crystal  functional  remark  result
nickel ditelluride (0001) deposited on BaPdS2 (010)  r2SCAN+rVV10  this method failed a lab check: work of separation  work of interfacial separation 0.443 J/m^2
Zr9S2 (001) deposited on tantalum monoboride (010)  r2SCAN+rVV10  -  work of interfacial separation 5.00 J/m^2; d_min (film–substrate) 2.64 angstrom; work function difference (Zr9S2 minus TaB) -0.759 eV
barium orthostannate (001) deposited on tellurium dioxide (101)  r2SCAN+rVV10  -  work of interfacial separation 0.820 J/m^2; d_min (film–substrate) 1.93 angstrom; interfacial dipole energy -2.23 eV
titanium (0001) deposited on trititanium aluminide (0001), coincidence cell 2  r2SCAN+rVV10  -  work of interfacial separation 4.80 J/m^2; d_min (film–substrate) 2.85 angstrom; work function difference (Ti minus Ti3Al) 0.422 eV
lanthanum tantalate (001) deposited on calcium hexafluoroplatinate (01-12)  r2SCAN+rVV10  -  work of interfacial separation 0.804 J/m^2; d_min (film–substrate) 2.23 angstrom; interfacial dipole energy -0.638 eV
sodium selenide (111) deposited on cesium zirconium chloride (111)  r2SCAN+rVV10  -  work of interfacial separation 0.226 J/m^2; d_min (film–substrate) 2.88 angstrom; interfacial dipole energy 0.0899 eV
boron phosphide (110) deposited on lanthanum oxyorthosilicate (010)  r2SCAN+rVV10  -  work of interfacial separation 0.687 J/m^2; d_min (film–substrate) 1.41 angstrom; interfacial dipole energy 1.49 eV
VS2 bilayer  r2SCAN+rVV10  this method failed a lab check: work of separation  interlayer separation energy 0.323 J/m^2
tin monosulfide (100) deposited on barium hydride (001)  r2SCAN+rVV10  -  work of interfacial separation 0.663 J/m^2; d_min (film–substrate) 1.98 angstrom; interfacial dipole energy 1.85 eV
dysprosium oxide (110) deposited on potassium oxide (110)  r2SCAN+rVV10  -  work of interfacial separation 1.24 J/m^2; d_min (film–substrate) 2.09 angstrom; interfacial dipole energy 0.937 eV
BaCu2O2 (001) deposited on cobalt(II,III) oxide (100)  r2SCAN+rVV10  -  work of interfacial separation 2.43 J/m^2; d_min (film–substrate) 1.73 angstrom; interfacial dipole energy -2.29 eV
cobalt aluminide (110) deposited on diplatinum silicide (112), coincidence cell 3  r2SCAN+rVV10  -  work of interfacial separation 3.71 J/m^2; d_min (film–substrate) 2.36 angstrom; work function difference (CoAl minus Pt2Si) -0.373 eV
P41212 SiO2(001) on Fm-3m CaO(100)  r2SCAN+rVV10  -  work of interfacial separation 2.45 J/m^2; d_min (film–substrate) 1.72 angstrom; interfacial dipole energy 5.30 eV
TbMg (110) deposited on calcium fluoride (110)  r2SCAN+rVV10  this method failed a lab check: work of separation  work of interfacial separation 1.05 J/m^2
magnesium cyanamide (01-12) deposited on BaAgSb (10-12)  r2SCAN+rVV10  -  work of interfacial separation 0.624 J/m^2; d_min (film–substrate) 2.47 angstrom; interfacial dipole energy -0.163 eV
tantalum phosphide (101) deposited on silver (111)  r2SCAN+rVV10  -  work of interfacial separation 2.07 J/m^2; d_min (film–substrate) 2.39 angstrom; work function difference (TaP minus Ag) 0.131 eV